Calculations on InGaSeS (Ima2) with PET-OMat-S (machine-learned potential) (remark: doubtful: the cell and its end members may not have kept one structure) yield a mixing energy relative to InGaSe₂ and InGaS₂ in the I4/mcm structure of 3.312 meV/atom.